First-principles data

| Formula | Symmetry | Case | Method | Seebeck coefficient S at T = 900 K and doping concentration 1e+18 cm⁻³ [μV K⁻¹] | Seebeck coefficient S at T = 900 K and doping concentration 1e+19 cm⁻³ [μV K⁻¹] | Seebeck coefficient S at T = 900 K and doping concentration 1e+20 cm⁻³ [μV K⁻¹] | Seebeck coefficient S at T = 900 K and doping concentration 1e+21 cm⁻³ [μV K⁻¹] |
|---|---|---|---|---|---|---|---|
| Sr2YTaO6 | P21/c | electrons | HSE06 + spin-orbit coupling | -719 | -522 | -331 | -166 |
| monoclinic Ag2In2SiS6 | Cc | holes | r2SCAN + spin-orbit coupling | 742 | 545 | 350 | 172 |